1. reaction PhEt* → cyclo[C(CHCH3)CHCHCHCHCH]* + H* on Mo(110), PhEt: ethylbenzene: r²SCAN+rVV10//rev-vdW-DF2 (remark: not checked against measurements) reaction energy (each species adsorbed separately) -0.85 eV
2. CO2* → CO* + O* on Rh(111) precovered with 9.9 × 10¹⁴ CO cm⁻², supercell area of 1.01 nm²: r²SCAN+rVV10//rev-vdW-DF2 (remark: not checked against measurements; the slab's lower magnetic state isn't used) reaction energy (each species adsorbed separately) 0.13 eV
3. reaction Al(C2H5)(EtCp)* → Al(EtCp)* + C2H5* on Al/Ir-terminated IrAl(110): rev-vdW-DF2 (remark: this method puts whole depositions too far uphill) reaction energy (each species adsorbed separately) 0.22 eV
4. dissociation of adsorbed CH2NCH2 into adsorbed CH2N and CH2 on the Si-terminated (112) surface of tetragonal WSi2: r²SCAN+rVV10//rev-vdW-DF2 (remark: not checked against measurements; the surface itself rearranges) reaction energy (each species adsorbed separately) -0.12 eV
5. amorphous SiO2 film surface with an areal OH density of 4.1/nm², reaction Ru(PhEt)(Et-chd) → Ru(PhEt)* + Et-chd (Ru(PhEt)(Et-chd) = (1-ethyl-1,4-cyclohexadiene)(ethylbenzene)ruthenium) at a full inhibitor layer of butylphosphonic acid (bound by BuPO3H2 + OH* → PC4H10O3* + H2O; 3.4 per nm²), surface cell area 1.45 nm²: r²SCAN+rVV10 (remark: not checked against measurements; a spectator ligand has slipped on or left its metal; one patch of a glass that a learned potential made; the slab has a lower form) reaction energy (from the separated reactants to the separated products) 3.47 eV
6. TaHF4* + H* → TaF4* + H2* on Al-terminated Al3Ta(110): r²SCAN+rVV10//rev-vdW-DF2 (remark: this method puts whole depositions too far uphill) reaction energy (each species adsorbed separately) 0.22 eV
7. loss of one F atom from adsorbed CF3 to the Ir(111) surface, leaving CF2* and F*: r²SCAN+rVV10//rev-vdW-DF2 (remark: not checked against measurements) reaction energy (each species adsorbed separately) 0.13 eV
8. process Ti(NH2)Cl3(a) → Ti(HCl)(NH)Cl2(a) at the N/Ti-terminated TiN(100) surface: optB88-vdW//rev-vdW-DF2 (remark: this method puts whole depositions too far uphill) reaction energy (each species adsorbed separately) 2.46 eV